DFT results

Zr₄LiZn₃ in P4/mmm | GGA-PBEsol (remark: without LO-TO splitting) | top optical phonon 410 cm⁻¹
WRuIrCu in Pmmm | SevenNet-0 (machine-learned potential) | bulk modulus 308 GPa
BaSrPd2As2 in P-3m1 | HSE | calculated band gap 0.0 eV
AgHfPd in P4/nmm | r2SCAN+SOC (remark: doubtful: the average over energy may be far from the value at the Fermi level itself, and can even change the other way) | density of states within about 0.2 eV of the Fermi level 0.576 states/eV per atom
BeZn₃S₃Se in R3m | GGA-PBEsol | mean electron mass 0.23 electron masses
Ba₂PbF₆ in Immm | AFQMC | cohesive energy 4.973 eV/atom
ZrTa3Si4Te4 in I4mm | r2SCAN+D3(BJ)-ATM+SOC | volume 21 Å³ per atom
Na2CdSiSeTe3 in Cm | SevenNet-l3i5 (machine-learned potential) | volume 32 Å³ per atom